r2SCAN meta-GGA gives Ag2 C2 Mg1 O6 (space group R$\bar{3}$) (remark: doubtful) a hole effective mass (harmonic mean over directions) of 4.125 mₑ.